First-principles data

r²SCAN predicts that NbWGe [P-62m] has a phonon-limited basal-plane resistivity at 300 K of 124.1 uOhm cm, a phonon-limited resistivity along the c axis at 300 K of 54.70 uOhm cm, a dimensionless electron–phonon coupling λel-ph of 0.424 and an electronic MFP λe (T = 300 K) of 4.282 nm.